According to r²SCAN+rVV10 with HSE06 band edges, a NaYS2(0001) [R-3m]/CaF2(111) [Fm-3m] stack has a VBM of NaYS2 relative to CaF2 of 5.11 eV and a CBM of NaYS2 relative to CaF2 of -1.20 eV.
According to r²SCAN+rVV10, RbF(100) [Fm-3m]/ZnIn2Te4(100) [I-4] has an ideal work of separation of 0.124 J/m^2, a minimum interfacial distance of 2.90 Å and an interface dipole barrier of -0.506 eV.
At the r²SCAN+rVV10 level, C(100) [Fd-3m]/BiVO4(010) [C2/c] shows an ideal work of separation of 2.36 J/m^2, a minimum interfacial distance of 1.39 Å and an interface dipole barrier of 0.608 eV.
According to r2SCAN, Nb2SnC MAX phase has a magnetic moment of 0.00 Bohr magnetons per atom.
According to r²SCAN+rVV10, LaAlO3(11-20) [R-3c]/AlInAs2(100) [P-4m2] [zincblende (110)] has an ideal work of separation of 1.20 J/m^2, a minimum interfacial distance of 1.79 Å and an interface dipole barrier of -1.09 eV.
At the r²SCAN+rVV10 level, As2Te3(100) [C2/m]/FeSe2(001) [Pnnm] shows an ideal work of separation of 0.527 J/m^2, a minimum interfacial distance of 2.26 Å and an interface dipole barrier of -0.432 eV.
According to r²SCAN+rVV10, NiAl(111) [Pm-3m]/CaZn2P2(0001) [P-3m1] has a minimum interfacial distance of 2.18 Å and an interface dipole barrier of -0.157 eV.
According to r²SCAN+rVV10, Cu(110) [Fm-3m]/GeO2(110) [P4_2/mnm] (remark: this method failed a lab check: work of separation) has an ideal work of separation of 1.44 J/m^2.
At the r2SCAN level, KCaAl2F9 (#20) shows a magnetic moment of 0.00 Bohr magnetons per atom.
According to r²SCAN+rVV10, P6/mmm HfB2(0001) on P63/mmc BaNiO3(10-10) has a minimum interfacial distance of 1.97 Å and an interface dipole barrier of 2.25 eV.
According to r²SCAN+rVV10 with HSE06 band edges, R-3m Sb2Te3(0001) on P63/mmc MoSe2(0001), fit 2 has a VBM of Sb2Te3 relative to MoSe2 of 0.516 eV and a CBM of Sb2Te3 relative to MoSe2 of -0.674 eV.
According to r²SCAN+rVV10, Co(0001) [P6_3/mmc]/AuZn(110) [Pm-3m], coincidence cell 2 has an ideal work of separation of 3.29 J/m^2, a minimum interfacial distance of 2.47 Å and a work function difference (Co minus AuZn) of 0.190 eV.
At the r²SCAN+rVV10 level, ThN(100) [Fm-3m]/AlP(100) [F-43m] shows a minimum interfacial distance of 1.95 Å and an interface dipole barrier of -1.93 eV.
At the r²SCAN+rVV10 level, Na(110) [Im-3m]/AgAlSe2(101) [I-42d] shows a minimum interfacial distance of 2.80 Å and an interface dipole barrier of -1.72 eV.
According to r²SCAN+rVV10 with HSE06 band edges, a Si(110) [Fd-3m]/Y2O3(110) [Ia-3] stack has a VBM of Si relative to Y2O3 of 3.50 eV and a CBM of Si relative to Y2O3 of -1.07 eV. When the interface of Si with Y2O3 is measured, the valence band offset is 1.6 eV (Si's edge is the higher, film, XPS) and the conduction band offset is 3.3 eV (Y2O3's edge is the higher, film, XPS).
According to r²SCAN+rVV10, TaTe4(100) [P4/mcc]/NbTe4(100) [P4/mcc] has an ideal work of separation of 0.540 J/m^2, a minimum interfacial distance of 2.96 Å and a work function difference (TaTe4 minus NbTe4) of 0.0324 eV.